F adatom on the Si-terminated TaSi2(10-12) surface, 1.0 F atoms per nm², energetically preferred site by rev-vdW-DF2 (remark: this method missed its lab check on pure metals) => adsorption energy (F taken from gaseous HF minus ½ H2, negative if exothermic) -1.20 eV
near-interface V_N, Si3N4 on the polar faces of Al0.25Ga0.75N, 0.8 Å into the Al0.25Ga0.75N from interface 2 (N-face (000-1) Al0.25Ga0.75N against Si3N4), site bonded to 3 Ga + 1 Si by HSE06 (remark: one site in one model) => net spin moment (charge state +2) 1 μB, shortest distance across the vacancy, Ga-Ga (charge state +2) 3.49 Å, largest Hirshfeld spin of one atom, on Ga (charge state +2) 0.19 μB
Al2O3 on Si(001), Si atom (bonded to 4 Si at 2.34 to 2.41 Å; 1.7 Å into the Si from the interface) in a stack by HSE06 (remark: one small model of the interface) => intrinsic-atomic-orbital (IAO) charge of Si (ground state) -0.13 e
a 5-atom Mo cluster on Ru(0001), lowest form found, unreacted with the surface by RPBE (remark: the same calculation in r2SCAN+rVV10 missed its lab check) => binding energy per atom against isolated adatoms (positive if bound) 0.07 eV, energy to detach one atom as an isolated adatom 0.30 eV, energy per atom relative to the bulk metal 0.79 eV, binding energy per atom against free atoms (positive if bound) 4.86 eV, energy to split into adsorbed clusters of 3 and 2 atoms 0.50 eV
conversion of adsorbed CH3C and adsorbed oxygen into adsorbed CH2C and adsorbed OH on Pt(111) by r2SCAN+rVV10//rev-vdW-DF2 (remark: not checked against measurements) => reaction energy (each species adsorbed separately) 0.32 eV
amorphous Al2O3 with 7.2 OH per nm², reaction O-H* + Si(nPr)Cl3 → O-Si(nPr)Cl2* + HCl (Si(nPr)Cl3 = trichloro(propyl)silane), 1.11 nm² cell, gas at 10 Pa by transition-state theory on rev-vdW-DF2//r2SCAN+rVV10 (remark: this method missed its lab check on sticking probabilities; includes a surface proton's move; one patch of a glass that a learned potential made; other bonds change too; the slab has a lower form) => Arrhenius activation energy of the reaction from the adsorbed state (250 °C) 0.07 eV, log10 of the rate constant of the reaction from the adsorbed state in s⁻¹ (250 °C) 11.8
adsorbate-free Cu(111), surface Cu atom (bonded to 9 Cu, and to 2 F of the adsorbate; 0.1 Å above the adsorbate-free surface's top heavy atom) beside reacted BrF3 (split into Br (on Cu) and 3 × F (on Cu)), coverage 1.14 × 10¹⁴ cm⁻² by PBEsol ΔSCF on r2SCAN+rVV10 geometries (remark: its lab check passed, but had no case like this; other products may be lower) => core-level Cu 2p3/2 binding energy (from the Fermi level, calibrated to one measured line) 932.19 eV, core-level Cu 2p3/2 binding-energy shift (relative to the substrate's own line) -0.62 eV
O at an interstitial site in amorphous In-Ga-Zn oxide (In:Ga:Zn = 3:2:1 at. ratio), at a site where it rests at charge 0 as a peroxide ion, with O bonded to Zn at 2.10 Å, In at 2.13 Å, In at 2.37 Å, and O bonded to Ga at 2.08 Å, In at 2.27 Å, In at 2.58 Å, Fermi level at the conduction band minimum, against ½O2 by DD-PBE0 (remark: a learned potential made the glass; not checked against measurements, and a related check on crystals missed; one site in one model) => formation energy (charge 0) 1.02 eV, formation energy (charge -2) -1.20 eV
gas-phase dissociative ionization e⁻ + Mo(NtBu)2(NH2) → Mo(NtBu)2⁺ + NH2 + 2 e⁻ by r2SCAN-D4//ωB97X-D3(BJ) (remark: not checked against measurements) => thermochemical threshold energy at 0 K 10.08 eV
cleavage of hydrogen from surface-bound CH2C, with CHC and H both staying adsorbed, on NbSi2(10-12) terminated by silicon by harmonic transition-state theory on rev-vdW-DF2 (remark: this method missed its lab check on barriers) => log10 of the forward rate constant in s⁻¹ (200 °C) 6.3, log10 of the forward rate constant in s⁻¹ (300 °C) 7.4, log10 of the forward rate constant in s⁻¹ (400 °C) 8.2, log10 of the backward rate constant in s⁻¹ (300 °C, per site at unit coverages) 5.6
Pd2Si [P-62m], Si on Pd's site, the 3g Pd site by r2SCAN + dilute-defect thermodynamics (remark: not checked against measurements; the crystal distorts easily, so it may depend on the cell; may depend on the cell's size) => effective formation energy at low temperature (stoichiometric crystal) 2.03 eV
the reaction Rh(CH3)(CO)2* → Rh(CO)2* + CH3* on Al/Rh-terminated RhAl(110) by optB88-vdW//rev-vdW-DF2 (remark: the same calculation in rev-vdW-DF2 missed its lab check) => activation barrier from the adsorbed reactant 0.52 eV
gaseous AlEt3, name: triethylaluminium by binary-encounter-Bethe (BEB) theory on Hartree-Fock orbitals with an ωB97M-V threshold (remark: not checked against measurements) => total electron-impact ionization cross section at 10 eV 0.353 Å², total electron-impact ionization cross section at 12 eV 1.08 Å², total electron-impact ionization cross section at 15 eV 3.00 Å², total electron-impact ionization cross section at 20 eV 7.76 Å², total electron-impact ionization cross section at 30 eV 14.4 Å², total electron-impact ionization cross section at 50 eV 19.6 Å²
the gas-phase oxidative addition RhH(CO)3 + SiH2Cl2 → RhH(SiH2Cl)Cl(CO)3 by PW6B95-D3(BJ)//ωB97X-D3(BJ) (remark: the same calculation in ωB97M-V missed its lab check on activation energies) => activation enthalpy at 298 K (from separated reactants, singlet path) 60.4 kJ/mol
amorphous-phase In2O3, O atom (bonded to 4 In at 2.11 to 2.28 Å), pristine structure from quench run 3 by LAK on r2SCAN geometries (remark: such values missed their lab check; a learned potential made the glass) => quadrupole coupling C_Q of ¹⁷O 1.76 MHz
the gas-phase dissociative ionization e⁻ + SnF3Br → SnF2Br + F⁺ + 2 e⁻ by r2SCAN-D4//ωB97X-D3(BJ) (remark: not checked against measurements) => thermochemical threshold energy at 0 K 22.01 eV
wurtzite Al0.67Sc0.33N with 16.7% Ga on the cation sublattice, relaxed lattice parameters and positions (zero stress), one Al24Sc16Ga8N48 SQS, no configurational averaging by r²SCAN (remark: the same calculation in r2SCAN+rVV10 missed its lab check) => optical permittivity perpendicular to c 5.14, optical permittivity along c 5.37
aqueous conversion of [Ni(H2PO4)2(H2O)4] (octahedral, triplet, ligand bound by 2 phosphoryl O, protonated at phosphoryl O ×4) to [Ni(H2PO4)2(H2O)3] (octahedral, triplet, ligand bound by 3 phosphoryl O, protonated at phosphoryl O ×4), balanced by liquid water; ligand, in any protonation state: phosphate by r2SCAN-D4/SMD//B3LYP-D4 with no outer waters (remark: not checked against measurements) => standard Gibbs energy change at 25 °C 20.2 kJ/mol
adsorbed H2 on Rh(111) (cyclopentadienyl precoverage 2.5 nm⁻²), surface cell area 1.57 nm² by RPBE//rev-vdW-DF2 (remark: the same calculation in rev-vdW-DF2 missed its lab check on clean surfaces; an adsorbed state may be short-lived; it may split as it lands; the clean surface's cell may differ in width) => change in adsorption energy from the clean surface (positive if weaker) 0.34 eV
benzotriazole adsorbed on Si(100)-(2×1), with one Cl on each dimer atom, coverage 0.85 per nm², intact by rev-vdW-DF2//r2SCAN+rVV10 (remark: not checked against measurements) => adsorption energy (negative if bound) -0.39 eV
amorphous In-Ga-Zn-O (In:Ga:Zn = 3:1:1), O atom (bonded to 2 In and 1 Ga; 3.98 Å from the defect) at interstitial H (charge -1; as H on metal; nearest metals Zn at 1.7 Å, In at 1.9 Å, In at 3.0 Å, In at 3.3 Å and Ga at 3.4 Å) by r²SCAN (remark: not checked against measurements; a learned potential made the glass; usually not the lowest form at this charge; without the cell's charged background, about 0.2 eV higher per unit of positive charge; with the core hole its sign may differ) => initial-state O 1s binding-energy shift (relative to its element's mean in the defect-free film) -0.41 eV, initial-state O 1s binding-energy shift (relative to the same atom without the defect) 0.04 eV
the gas-phase reaction [Mg(OMe)2]2 → 2 Mg(OMe)2 by a collision-limit estimate on ωB97M-V//PBE0-D3(BJ) (remark: not checked against measurements) => log10 of an upper bound on the high-pressure rate constant in s⁻¹ (200 °C) -14.0, log10 of an upper bound on the high-pressure rate constant in s⁻¹ (300 °C) -8.8, log10 of an upper bound on the high-pressure rate constant in s⁻¹ (400 °C) -5.1
gas-phase dissociative electron attachment e⁻ + SnMe2(SiH3) → SnMe(SiH3)⁻ + CH3 by B2GP-PLYP-D3(BJ)//ωB97X-D3(BJ) (remark: not checked against measurements) => thermochemical threshold energy at 0 K 0.42 eV
a Si dangling bond (backed by three O) near the interface of SiO2 on Si0.5Ge0.5(001) strained to Si, 3.6 Å into the amorphous SiO2 from interface 2, total charge 0, reaction: Si• + H2 → Si-H + H by RPBE (remark: one path at one site in one model; the same calculation in HSE06 missed its lab check) => forward barrier 0.55 eV, reverse barrier 0.00 eV, reaction energy (final less initial state) 0.55 eV
indium-vacancy–hydrogen complex near the interface of an amorphous HfO2 film on amorphous In2O3, a-In2O3 side of interface 1, d = 3.0 Å by HSE06 (remark: one site in one model; shallow levels aren't counted; includes a wider rearrangement of the stack) => stable charge with the Fermi level at the VBM of amorphous In2O3 4 e, stable charge with the Fermi level at the CBM of amorphous In2O3 -2 e
α-quartz SiO2, (B_Si–N_O) defect complex, charge +1, spin 1/2, about C1 symmetry, nucleus: B with 2 O at 1.32 to 1.33 Å and 1 N at 1.54 Å, part of the defect, 1.54 Å from the atom with the most spin by HSE06 => quadrupole coupling eQVzz/h of ¹¹B 3.50 MHz, field-gradient asymmetry η 0.44, net spin on the atom (in its Voronoi cell) -0.005 electrons, net s spin on the atom (in its PAW sphere) -0.004 electrons, net p spin on the atom (in its PAW sphere) -0.010 electrons
gas-phase dissociative ionization e⁻ + Mo(allyl)3 → Mo(allyl)2 + allyl⁺ + 2 e⁻ by PBE0-D3(BJ)//ωB97X-D3(BJ) (remark: not checked against measurements; a ground state's spin is unsure) => thermochemical threshold energy at 0 K 10.70 eV
gas-phase dissociation [(NbF5)2]⁺ → NbF5⁺ + NbF5 by ωB97M-V//ωB97X-D3(BJ) (remark: not checked against measurements) => dissociation energy at 0 K 1.34 eV
Pca2₁ Hf0.5Zr0.5O2 with La on 6.25% and Ta on 6.25% of the cation sites, (001) film with ε_xx = ε_yy = 0% in the film plane, one quasirandom Hf14Zr14La2Ta2O64 supercell, monodomain, index 1 for the long axis, index 3 for the polarization direction relative to fluorite by r2SCAN+rVV10 (remark: not checked against measurements) => piezoelectric constant d33,f of a clamped film (along its normal) -4.74 pm/V
Ge4 S1 Se3 [P-1], B_S, ordered alloy by HSE06 => transition level above valence band (+1/-1) 0.40 eV, transition level below conduction band (+1/-1) 1.08 eV, transition level above valence band (-1/-2) 0.71 eV, transition level below conduction band (-1/-2) 0.76 eV, transition level above valence band (-2/-3) 0.96 eV, transition level below conduction band (-2/-3) 0.52 eV
amorphous InGaZnO4 of low density (5.53 g/cm³), O atom (bonded to 3 In and 1 Zn at 2.01 to 2.32 Å), defect-free, quenched sample 5 by r²SCAN (remark: such values missed their lab check; a learned potential made the glass) => quadrupole coupling C_Q of ¹⁷O -2.38 MHz, field-gradient asymmetry η 0.54
RuAl [Pm-3m], free-standing 2.95 nm thick (110) film, 14 atomic layers, with 7.9 F atoms/nm² adsorbed in an ordered layer on the top face, 300 K, current along [001] by r²SCAN (remark: not checked against measurements; magnetic here, unlike the bulk, perhaps spuriously; functionals differ widely on its moments) => ballistic conductance per width (Fermi level shifted by -0.2 eV) 47.4 G₀/nm, ballistic conductance per width (Fermi level shifted by -0.1 eV) 45.8 G₀/nm, ballistic conductance per width (Fermi level shifted by +0.1 eV) 40.5 G₀/nm, ballistic conductance per width (Fermi level shifted by +0.2 eV) 36.4 G₀/nm